Calculated properties

Tetrakis(dimethylamido)zirconium adsorbed on a full inhibitor layer of acetylacetone (enol) (bound by Hacac → C5H7O2* + ½ H2; 3.4 per nm²) on pristine TiN(100) (in-plane cell area 1.78 nm², pressure of the gas 10 Pa) was studied in transition-state theory on r2SCAN+rVV10 (remark: not checked against measurements; its electronic state is in doubt; with estimated vibrations), where its log10 of the equilibrium site occupancy (fraction of sites) by the intact molecule at 250 °C, neglecting reactions equals -9.1.

Bis(tert-butylimido)bis(dimethylamido)molybdenum adsorbed on a full inhibitor layer of aniline (bound by aniline + OH* → C6H6N* + H2O; 4.5 per nm²) on amorphous Al2O3 with 7.2 OH per nm² (1.11 nm² cell, gas at 10 Pa) was studied in transition-state theory on HSE06-D3(BJ)//r2SCAN+rVV10 (remark: not checked against measurements; crowded by its periodic images; one patch of a glass that a learned potential made; the slab has a lower form; with estimated vibrations), where its log10 of the equilibrium site occupancy (fraction of sites) by the intact molecule at 250 °C, neglecting reactions equals -8.2.

Within transition-state theory on r2SCAN+rVV10, bis(ethylcyclopentadienyl)ruthenium adsorbed on a full inhibitor layer of CF3COOH (bound by CF3COOH → C2O2F3* + ½ H2; 6.1 per nm²) on Cu(111) (clean surface) (in-plane cell area 1.48 nm², pressure of the gas 10 Pa) (remark: not checked against measurements; the adsorbed precursor is ionized, so this holds only at about one per cell; with estimated vibrations) is found to have a log10 of the equilibrium site occupancy (fraction of sites) by the intact molecule at 250 °C, neglecting reactions of -6.3.

Within transition-state theory on HSE06-D3(BJ)//r2SCAN+rVV10, tris(acetylacetonato)ruthenium adsorbed on a full inhibitor layer of (dimethylamino)trimethylsilane (bound by SiMe3(NMe2) + H* → SiC3H9* + C2H7N; 0.7 per nm²) on methylated amorphous SiO2 (a model of SiOCH), with 2.8 Si-CH3 and 1.4 OH per nm² (1.45 nm² cell, gas at 10 Pa) (remark: not checked against measurements; crowded by its periodic images; one patch of a glass that a learned potential made; the slab may have a lower form; with estimated vibrations) is found to have a log10 of the equilibrium site occupancy (fraction of sites) by the intact molecule at 250 °C, neglecting reactions of -4.3.

Within transition-state theory on r2SCAN+rVV10, pyridine adsorbed on hydroxylated monoclinic ZrO2(-111), with 4.5 bridging OH per nm² (1.33 nm² cell, gas at 10 Pa) (remark: not checked against measurements; includes a rearrangement of the surface) is found to have a log10 of the equilibrium site occupancy (fraction of sites) by the intact molecule at 250 °C, neglecting reactions of -1.8.

Bis(cyclopentadienyl)ruthenium adsorbed on a full inhibitor layer of aniline (bound by aniline → C6H6N* + ½ H2; 1.9 per nm²) on Ru(0001) (clean surface) (in-plane cell area 1.57 nm², pressure of the gas 10 Pa) was studied in transition-state theory on optB88-vdW//r2SCAN+rVV10 (remark: not checked against measurements; with estimated vibrations), where its log10 of the equilibrium site occupancy (fraction of sites) by the intact molecule at 250 °C, neglecting reactions equals -3.9.

Within transition-state theory on optB88-vdW//r2SCAN+rVV10, MoOCl4 adsorbed on a full inhibitor layer of butylphosphonic acid (bound by BuPO3H2 → PC4H10O3* + ½ H2; 5.4 per nm²), less one molecule per cell, on W(110) (clean surface) (in-plane cell area 1.48 nm², pressure of the gas 10 Pa) (remark: not checked against measurements; each molecule is taken to wait as the bound ion; the adsorbed precursor is ionized, so this holds only at about one per cell; the reference layer relaxed to a lower form; with estimated vibrations) is found to have a log10 of the equilibrium site occupancy (fraction of sites) by the intact molecule at 400 °C, neglecting reactions of 0.0.

H2 adsorbed on amorphous HfO₂ (6.7 OH per nm²) that has undergone O-H* + MoO₂Cl₂ → O-MoO₂Cl* + HCl (in-plane cell area 1.19 nm², pressure of the gas 10 Pa) was studied in transition-state theory on r2SCAN+rVV10 (remark: not checked against measurements; one patch of a glass that a learned potential made), where its log10 of the equilibrium site occupancy (fraction of sites) by the intact molecule at 250 °C, neglecting reactions equals -7.4.

Aniline adsorbed on OH-covered wurtzite CoO(0001) (5.7 bridging OH/nm²) as a model for the native oxide on Co (in-plane cell area 1.40 nm², pressure of the gas 10 Pa) was studied in transition-state theory on r2SCAN+rVV10 (remark: not checked against measurements; includes a rearrangement of the surface), where its log10 of the equilibrium site occupancy (fraction of sites) by the intact molecule at 250 °C, neglecting reactions equals -0.5.

Butanethiol adsorbed on GaN(0001) with 75% of the surface Ga atoms bearing OH and 25% bearing H₂O (in-plane cell area 1.05 nm², pressure of the gas 10 Pa) was studied in transition-state theory on optB88-vdW//r2SCAN+rVV10 (remark: not checked against measurements; the polar slab has an unscreened field; the slab has a lower form), where its log10 of the equilibrium site occupancy (fraction of sites) by the intact molecule at 250 °C, neglecting reactions equals -6.8.

H2O adsorbed on a full inhibitor layer of ethanol (bound by EtOH → C2H5O* + ½ H2; 5.9 per nm²) on bare Mo(110) (1.54 nm² cell, gas at 10 Pa) was studied in transition-state theory on rev-vdW-DF2//r2SCAN+rVV10 (remark: r2SCAN+rVV10 missed its lab check on layers' densities and losses; includes a rearrangement of the surface; the reference surface relaxed to a lower form), where its log10 of the equilibrium site occupancy (fraction of sites) by the intact molecule at 250 °C, neglecting reactions equals -7.9.

Within transition-state theory on optB88-vdW//r2SCAN+rVV10, RuO4 adsorbed on a-Si₂N₂O with NH₂, OH and NH surface densities of 1.7, 3.4 and 3.4 nm⁻² (in-plane cell area 1.18 nm², pressure of the gas 10 Pa) (remark: not checked against measurements; an electron probably moves on adsorption; one patch of a glass that a learned potential made; the slab has a lower form) is found to have a log10 of the equilibrium site occupancy (fraction of sites) by the intact molecule at 250 °C, neglecting reactions of -6.6.

Tetrakis(dimethylamido)hafnium adsorbed on a full inhibitor layer of butylamine (bound by BuNH2 → C4H11N*; 1.7 per nm²) on a-Si₃N₄ with 4.3 NH₂/nm² and 4.3 NH/nm² (in-plane cell area 1.16 nm², pressure of the gas 10 Pa) was studied in transition-state theory on ωB97M-V//r2SCAN+rVV10 (remark: not checked against measurements; one patch of a glass that a learned potential made; the reference layer relaxed to a lower form; the slab has a lower form; with estimated vibrations), where its log10 of the equilibrium site occupancy (fraction of sites) by the intact molecule at 250 °C, neglecting reactions equals -6.4.

Within transition-state theory on HSE06-D3(BJ)//r2SCAN+rVV10, HfCl4 adsorbed on hydroxylated hexagonal La₂O₃(0001) slab with a surface OH concentration of 10.0 nm⁻² (in-plane cell area 1.20 nm², pressure of the gas 10 Pa) (remark: not checked against measurements; includes a rearrangement of the surface; the slab has a lower form; the surface has many forms, and lower ones may exist) is found to have a log10 of the equilibrium site occupancy (fraction of sites) by the intact molecule at 250 °C, neglecting reactions of 0.0.

Within transition-state theory on r2SCAN+rVV10, trimethylaluminium adsorbed on Cu native-oxide surrogate, Cu₂O(100) with 5.6 bridging OH per square nanometer (in-plane cell area 1.43 nm², pressure of the gas 10 Pa) (remark: not checked against measurements) is found to have a log10 of the equilibrium site occupancy (fraction of sites) by the intact molecule at 250 °C, neglecting reactions of -0.7.

MoO2Cl2 adsorbed on a full inhibitor layer of aniline (bound by aniline + OH* → C6H6N* + H2O; 2.7 per nm²), less one molecule per cell, on amorphous TiO₂ with 4.1 OH/nm² (in-plane cell area 1.46 nm², pressure of the gas 10 Pa) was studied in transition-state theory on HSE06-D3(BJ)//r2SCAN+rVV10 (remark: not checked against measurements; one patch of a glass that a learned potential made; with estimated vibrations), where its log10 of the equilibrium site occupancy (fraction of sites) by the intact molecule at 400 °C, neglecting reactions equals -2.2.